* SrMgCu in Pnma, #62: GGA-PBE volume per atom 26.0 Å³ per atom
* NbSe2I2 in C2/m: r2SCAN+D4 volume per atom 30.9 Å³ per atom
* CoTeBr in P3m1, #156: r2SCAN+rVV10 volume per atom 23.5 Å³ per atom
* Ti6FeSb2 in P-62m: GGA-PBE volume per atom 17.5 Å³ per atom
* Mg2GeSiP4 in Pc: r²SCAN volume per atom 21.6 Å³ per atom
* LaFeI₃Cl₃ in R3, #146: r2SCAN+rVV10 volume per atom 33.6 Å³ per atom
* K₂Zr(PO₄)₂ in P3̄, #147: r²SCAN volume per atom 16.1 Å³ per atom
* WAsOF₇ in P1, #1: r2SCAN+D4 volume per atom 14.9 Å³ per atom